Compound; Symmetry; Case; Theory; Remark; Result
Si-terminated hexagonal MoSi₂(101̄1) surface with a layer of adsorbed P atoms; -; 1.07 nm² cell; r²SCAN+rVV10//rev-vdW-DF2; "not checked against measurements; the surface itself rearranges; at best metastable in rev-vdW-DF2; lies above a mixture of thinner and denser layers in rev-vdW-DF2"; average formation energy per adsorbate at a coverage of 15.9 nm⁻², relative to gas-phase PH₃ and H₂ -0.26 eV
SiCH₃ adsorbed on Si-terminated IrSi(011) (axes b < a < c); -; -; optB88-vdW//rev-vdW-DF2; the same calculation in rev-vdW-DF2 missed its lab check; E_f [CH₄(g)/SiH₄(g)/H₂(g) reference] -0.75 eV
a-InGaZnO₄ model prepared by cooling at 270 K/ps; -; O atom (bonded to 3 Zn at 1.87 to 1.91 Å), defect-free, quenched sample 5; r²SCAN with semicore states; "such values missed their lab check; a learned potential made the glass"; ¹⁷O quadrupolar coupling constant C_Q 4.88 MHz
otherwise H-terminated 4H-SiC(0001̄) with bilayer steps; -; "reaction SiCl2(g) → SiCl2* (addition to dangling bonds; the Si atom bridges the two sites) at an atom of a step's edge and the lower terrace's nearest (bare Si and bare C), 2.62 nm² cell"; r²SCAN+rVV10; -; transition-state Bader charge of the reacting C atom -2.35 e
surface reaction NCCN_ads → CCN_ads + N_ads on single-crystal Ru(0001); -; -; non-spin-polarized r²SCAN+rVV10//rev-vdW-DF2; "the same calculation in rev-vdW-DF2 missed its lab check; these minima needn't be the lowest"; "forward reaction barrier relative to the local minimum directly before the TS 0.523 eV; reverse reaction barrier, Eb,rev, from the minimum reached by downhill relaxation from the TS to the product side 0.306 eV"
N at the Σ7 (321)[1̄11] symmetric tilt grain boundary in bcc Mo; -; one solute atom per 0.93 nm²; DFT-r2SCAN; this method missed its lab check; minimum segregation energy over all sites, relative to an interstitial site in bulk Mo (negative if bound) -1.74 eV
beta-Ga₂O₃; -; Oᵢ-Al(Ga), charge 0, on the Ga site with 6 O at 1.94 to 2.07 Å and the O site with 3 Ga at 1.84 to 1.94 Å, atom: Al with 6 O at 1.84 to 2.02 Å, part of the defect; DFT-r2SCAN; -; net Bader charge on Al in the ground state 2.53 e
electron-induced dipolar dissociation of gaseous RuOBr into O⁻ and RuBr⁺; -; -; B2GP-PLYP-D3(BJ)//ωB97X-D3(BJ); "not checked against measurements; a ground state's spin is unsure"; Eth (thermochemical, 0 K) 11.53 eV
amorphous In-Ga-Zn oxide (In:Ga:Zn = 1:1:4); -; "O atom (bonded to 1 Ga and 3 Zn; 3.09 Å from the defect) at interstitial H (charge +1; as a hydroxyl; nearest metals Zn at 2.3 Å, Ga at 2.4 Å, Ga at 2.7 Å, Zn at 2.8 Å and Zn at 3.2 Å)"; HSE06 on r²SCAN geometries; "such values missed their lab check; a learned potential made the glass; includes a lasting rearrangement of the glass"; ¹⁷O quadrupolar coupling constant C_Q -2.68 MHz
reaction SeBr(NH₂)(g) → Se(NH₂)(g) + Br(g); -; -; B2GP-PLYP-D3(BJ)//ωB97X-D3(BJ); not checked against measurements; ΔE_diss(0 K) 2.04 eV
bare Cu(111) surface; -; "surface Cu atom (bonded to 9 Cu, and to Hf of the adsorbate; 0.3 Å below the adsorbate-free surface's top heavy atom) beside intact adsorbed HfBr4, coverage 1.14 per nm²"; r²SCAN ΔSCF on r²SCAN+rVV10 geometries; its lab check passed, but had no case like this; "Cu 2p3/2 BE (vs. EF, one-point calibration to experiment) 933.37 eV; Cu 2p3/2 binding energy shift relative to the substrate peak 0.57 eV; initial-state Cu 2p3/2 chemical shift referenced to the substrate signal 0.86 eV; Cu 2p3/2 final-state shift vs. the substrate line -0.29 eV"
aqueous SiCl₃-Cl + HF₂⁻ reaction (Si-Cl bond broken); -; 3 further explicit waters, etchant at 1 mol/L, associative path; ωB97M-V/SMD//B3LYP-D4; this method missed its lab check; "gas-phase electronic contribution to the activation free energy at 25 °C -57.8 kJ/mol; continuum solvation correction ΔΔG_solv to the free-energy barrier at 25 °C 42.3 kJ/mol; zero-point correction to the Gibbs free energy barrier at 25 °C 7.6 kJ/mol; ΔH‡_thermal (25 °C, excl. ZPE) 3.4 kJ/mol; contribution of the entropy of activation to ΔG‡ at 25 °C (−TΔS‡) 46.1 kJ/mol"
ZrHfO₄; Pc; Oᵢ-Oᵢ, polar orthorhombic phase, Hf and Zr in alternate (001) planes, charge +1, spin 1/2, about C1 symmetry, nucleus: O with 1 O at 1.32 Å, 2 Hf at 2.15 to 2.20 Å and 1 Zr at 2.82 Å, part of the defect, 1.32 Å from the atom with the most spin; r²SCAN on HSE06 geometries; this charge is never the stable one; "e²qQ/h for ¹⁷O -15.1 MHz; ∫(ρ↑ − ρ↓) dV over the atom's Voronoi cell 0.278 electrons"
the reaction CH3F* → CH3* + F* on Ir(211); -; -; RPBE//rev-vdW-DF2; not checked against measurements; reaction energy with each species adsorbed separately -1.21 eV
MgO; Fm3̄m; O primary knock-on atom (PKA), bonded to 6 Mg, 184-atom cell at 0 K, kicked along [-0.24 -0.73 1], 37° from pointing at a bonded neighbour, on a line that passes 0.7 Å from the O atom 2.9 Å ahead, one trajectory after a recoil of 24.8 eV; r²SCAN molecular dynamics; -; "ΔE_pot at 29.05 fs (relative to the pristine crystal) 15.64 eV; ΔE_pot at 41.08 fs (relative to the pristine crystal) 18.56 eV; ΔE_pot at 63.23 fs (relative to the pristine crystal) 18.60 eV; ΔE_pot at 92.86 fs (relative to the pristine crystal) 16.73 eV; ΔE_pot at 141.38 fs (relative to the pristine crystal) 15.79 eV; ΔE_pot at 208.5 fs (relative to the pristine crystal) 15.16 eV"
monoclinic HfO₂; -; Al(Hf) defect, charge -1, no free-carrier scattering, 1e20 defects/cm³, averaged over directions; PBEsol (partly with r²SCAN force constants) + T-matrix and Boltzmann transport; "the same calculation in r2SCAN missed its lab check on dopants that give free carriers; the defect's scattering is probably a little low; the host's anharmonic force constants fit less well than usual"; LTC at 300 K with the defect modelled solely by changes in interatomic force constants 10.5 W/(m·K)